Crystal  Functional  Remark  Single-path rate of terrace migration by hopping at 25 °C [s⁻¹]  Single-path rate of terrace migration by hopping at 100 °C [s⁻¹]  Single-path rate of terrace migration by hopping at 250 °C [s⁻¹]  Single-path rate of terrace migration by hopping at 400 °C [s⁻¹]
one adsorbed Cu atom at an A-type step (square microfacet) of Cu(111) with an alternating Cu–Ti step edge  transition-state theory on RPBE with PBEsol's prefactor  the same calculation in r2SCAN+rVV10 missed its lab check on barriers; the added element's arrangement is assumed; only a scale, as the barrier is under 3 kT  3.3e+11  4.7e+11  7.1e+11  9e+11